transition-state theory on HSE06-D3(BJ)//r2SCAN+rVV10 gives MoCl5 adsorbed on a full inhibitor layer of methanesulfonic acid (bound by MeSO3H + OH* → CH3SO3* + H2O; 3.4 per nm²), less one molecule per cell, on non-crystalline SiO2 with 4.1 surface OH groups per square nanometer (A = 1.45 nm², P = 10 Pa) (remark: not checked against measurements; one patch of a glass that a learned potential made; the slab has a lower form; with estimated vibrations) a log₁₀ of the equilibrium fractional surface coverage of the undissociated molecule at 400 °C, reactions excluded of -6.8.
transition-state theory on r2SCAN+rVV10 predicts that tetrakis(ethylmethylamido)hafnium adsorbed on a full inhibitor layer of butanethiol (bound by BuSH → C4H9S* + ½ H2; 5.7 per nm²) on Ru (0001), bare (A = 1.57 nm², P = 10 Pa) (remark: not checked against measurements; with estimated vibrations) has a log₁₀ of the equilibrium fractional surface coverage of the undissociated molecule at 250 °C, reactions excluded of -10.9.
transition-state theory on optB88-vdW//r2SCAN+rVV10 predicts that acetylacetone (enol) adsorbed on amorphous WO3 with 4.1 OH/nm² (model of the native oxide on W) (A = 1.46 nm², P = 10 Pa) (remark: not checked against measurements; one patch of a glass that a learned potential made) has a log₁₀ of the equilibrium fractional surface coverage of the undissociated molecule at 250 °C, reactions excluded of -4.4.
transition-state theory on optB88-vdW//r2SCAN+rVV10 gives (cyclopentadienyl)tris(dimethylamido)hafnium adsorbed on a full inhibitor layer of (dimethylamino)trimethylsilane (bound by SiMe3(NMe2) → SiC5H14N* + ½ H2; 2.0 per nm²) on bare W(110) (1.48 nm² cell, gas at 10 Pa) (remark: not checked against measurements; with estimated vibrations) a log₁₀ of the equilibrium fractional surface coverage of the undissociated molecule at 250 °C, reactions excluded of -7.4.
transition-state theory on r2SCAN+rVV10 gives tetrakis(dimethylamido)hafnium adsorbed on a full inhibitor layer of acetic acid (bound by AcOH + NH2* → C2H3O2* + NH3; 4.3 per nm²), less one molecule per cell, on amorphous Si3N4 with surface densities of 4.3 NH2 and 4.3 NH per nm² (A = 1.16 nm², P = 10 Pa) (remark: not checked against measurements; one patch of a glass that a learned potential made; the slab has a lower form; with estimated vibrations) a log₁₀ of the equilibrium fractional surface coverage of the undissociated molecule at 250 °C, reactions excluded of -7.1.
transition-state theory on r2SCAN+rVV10 gives tricarbonyl(cycloheptatriene)molybdenum adsorbed on a full inhibitor layer of butanal (bound by butanal → C4H7O* + ½ H2; 5.6 per nm²), less one molecule per cell, on clean (100) surface of TiN (A = 1.78 nm², P = 10 Pa) (remark: not checked against measurements; with estimated vibrations) a log₁₀ of the equilibrium fractional surface coverage of the undissociated molecule at 250 °C, reactions excluded of -8.5.
transition-state theory on rev-vdW-DF2//r2SCAN+rVV10 predicts that tetrakis(ethylmethylamido)hafnium adsorbed on a full inhibitor layer of acetylacetone (enol) (bound by Hacac + OH* → C5H7O2* + H2O; 3.3 per nm²), less one molecule per cell, on non-crystalline HfO2 with 6.7 surface OH groups per square nanometer (A = 1.19 nm², P = 10 Pa) (remark: not checked against measurements; crowded by its periodic images; one patch of a glass that a learned potential made; with estimated vibrations) has a log₁₀ of the equilibrium fractional surface coverage of the undissociated molecule at 250 °C, reactions excluded of -9.8.
transition-state theory on rev-vdW-DF2//r2SCAN+rVV10 predicts that HfCl4 adsorbed on dimerized Si(100)-(2×1) surface saturated with one Cl atom per dimer atom (A = 1.18 nm², P = 10 Pa) (remark: not checked against measurements) has a log₁₀ of the equilibrium fractional surface coverage of the undissociated molecule at 250 °C, reactions excluded of -10.3.